Calculated properties

When B4O5S [P1] is calculated with DD-r2SCANH, the E_g^dir − E_g (DD-r2SCANH) is 0.23 eV.
When α-Ba₂P₂O₇ is calculated with DD-r2SCANH with spin-orbit coupling, the E_g^dir − E_g (DD-r2SCANH) is 0.00 eV.
We ran DD-r2SCANH with spin-orbit coupling on RbGaMo₂O₈ [P-3m1] and found that its E_g^dir − E_g (DD-r2SCANH) is 0.05 eV.
When takedaite (Ca₃(BO₃)₂) is calculated with DD-r2SCANH, the E_g^dir − E_g (DD-r2SCANH) is 0.02 eV.
We ran DD-r2SCANH with spin-orbit coupling on CuMg2O2F [R-3m] and found that its E_g^dir − E_g (DD-r2SCANH) is 1.36 eV.
When Cs₂TiF₆ [P-3m1] is calculated with DD-r2SCANH with spin-orbit coupling, the E_g^dir − E_g (DD-r2SCANH) is 0.00 eV.
We ran DD-r2SCANH with spin-orbit coupling on LaSI [P4/nmm] and found that its E_g^dir − E_g (DD-r2SCANH) is 0.00 eV.
We ran DD-r2SCANH with spin-orbit coupling on Ag5Ga5Te6S4 [C222] and found that its E_g^dir − E_g (DD-r2SCANH) is 0.00 eV.
We ran DD-r2SCANH on CaV2O6 [C2/m] and found that its E_g^dir − E_g (DD-r2SCANH) is 0.04 eV.
We ran DD-r2SCANH with spin-orbit coupling on HfSnO₃ [R-3] and found that its E_g^dir − E_g (DD-r2SCANH) is 0.99 eV.
When wadeite-type K₂Si₄O₉ is calculated with DD-r2SCANH, the E_g^dir − E_g (DD-r2SCANH) is 0.38 eV.